Simulation summary

* ThCoSn (Pnma): r2SCAN meta-GGA ρ 10.21 g/cc, E_compound − E_competing phases 36 meV atom⁻¹, cohesive energy Ec 5.04 eV per atom, DOS(EF) 0.17 per eV per atom
* PbCdBr3 (P-3m1, No. 164): r2SCAN+rVV10 ρ 5.52 g/cc, cohesive energy Ec 2.63 eV per atom
* Na3SmBr6 (R-3): r2SCAN+rVV10 ρ 3.75 g/cc, E_compound − E_competing phases 36 meV atom⁻¹
* Ti4Ge2N3 (P-3m1, No. 164): r2SCAN meta-GGA ρ 5.94 g/cc, E_compound − E_competing phases 87 meV atom⁻¹, cohesive energy Ec 5.90 eV per atom, DOS(EF) 0.32 per eV per atom
* Li3BiS4 (P63/mmc, No. 194): r2SCAN+rVV10 ρ 3.99 g/cc, cohesive energy Ec 3.44 eV per atom
* Cs2Mo3As3 (P-6m2, No. 187), no spin: r2SCAN+rVV10 ρ 5.82 g/cc, cohesive energy Ec 4.03 eV per atom, DOS(EF) 0.355 per eV per atom
* InAlS3 (Cc): r2SCAN meta-GGA ρ 3.34 g/cc, E_compound − E_competing phases -8 meV atom⁻¹, cohesive energy Ec 3.98 eV per atom
* Rb5GdO4 (Pmmn, No. 59): r2SCAN meta-GGA ρ 4.24 g/cc, E_compound − E_competing phases 2 meV atom⁻¹, cohesive energy Ec 3.69 eV per atom
* LuHfH4 (P4/mmm, No. 123): r2SCAN+rVV10 ρ 10.63 g/cc, E_compound − E_competing phases -12 meV atom⁻¹, cohesive energy Ec 4.12 eV per atom, DOS(EF) 0.12 per eV per atom
* Li2GeO3 (C2/m, No. 12): r2SCAN meta-GGA ρ 4.45 g/cc, E_compound − E_competing phases -42 meV atom⁻¹, cohesive energy Ec 4.73 eV per atom; vs expt.: Li2GeO3 (Cmc21): density = 3.53 g/cm³ (294 K)
* GdBrCl2 (Cmcm): r2SCAN+rVV10 ρ 5.04 g/cc, E_compound − E_competing phases 7 meV atom⁻¹, cohesive energy Ec 4.59 eV per atom
* Y2O2(CO3) (C2/c, No. 15): r2SCAN meta-GGA ρ 4.62 g/cc, E_compound − E_competing phases -58 meV atom⁻¹, cohesive energy Ec 6.85 eV per atom
* Pd2InAl (P21, No. 4): DFT-LDA ρ 9.50 g/cc, DOS(EF) 0.29 per eV per atom
* Pt3CuB (P3m1, No. 156): r2SCAN meta-GGA ρ 16.69 g/cc, E_compound − E_competing phases 104 meV atom⁻¹, cohesive energy Ec 5.55 eV per atom, DOS(EF) 0.51 per eV per atom
* NaCaPd2P2 (Pmc21, No. 26): r2SCAN meta-GGA ρ 4.80 g/cc, E_compound − E_competing phases 45 meV atom⁻¹, cohesive energy Ec 3.84 eV per atom, DOS(EF) 0.53 per eV per atom
* wurtzite-derived Zn3MoN4: r2SCAN meta-GGA ρ 5.97 g/cc, E_compound − E_competing phases -128 meV atom⁻¹, cohesive energy Ec 4.01 eV per atom
* Ba3In2O5Se (P4/mmm, No. 123): r2SCAN meta-GGA ρ 6.37 g/cc, E_compound − E_competing phases -7 meV atom⁻¹, cohesive energy Ec 4.85 eV per atom
* Th2ZrNi4 (Immm): DFT (PBE) ρ 9.84 g/cc, cohesive energy Ec 5.76 eV per atom, DOS(EF) 0.80 per eV per atom
* Ba2SrPt (P3m1, No. 156): r2SCAN+rVV10 ρ 4.95 g/cc, E_compound − E_competing phases 39 meV atom⁻¹, cohesive energy Ec 3.59 eV per atom, DOS(EF) 0.62 per eV per atom
* CdPbSb2As4P8 (Pnma, No. 62): r2SCAN meta-GGA ρ 4.56 g/cc, E_compound − E_competing phases 59 meV atom⁻¹, cohesive energy Ec 2.99 eV per atom
* SrCu (Pnma, No. 62): r2SCAN meta-GGA ρ 4.44 g/cc, E_compound − E_competing phases 41 meV atom⁻¹, cohesive energy Ec 2.88 eV per atom, DOS(EF) 0.54 per eV per atom
* BaBr2 (Pbca): r2SCAN meta-GGA ρ 4.21 g/cc, E_compound − E_competing phases 29 meV atom⁻¹, cohesive energy Ec 4.08 eV per atom; vs expt.: BaBr2 (Pnma): density = 4781 kg/m³ (297 K), cohesive energy = 4.04 eV per atom (heats of formation)
* LaZrN2 (P4/nmm): r2SCAN meta-GGA ρ 6.44 g/cc, cohesive energy Ec 6.41 eV per atom, DOS(EF) 0.297 per eV per atom
* MgMoO4·H2O (C2/c, No. 15): r2SCAN meta-GGA ρ 3.13 g/cc, E_compound − E_competing phases 13 meV atom⁻¹, cohesive energy Ec 4.92 eV per atom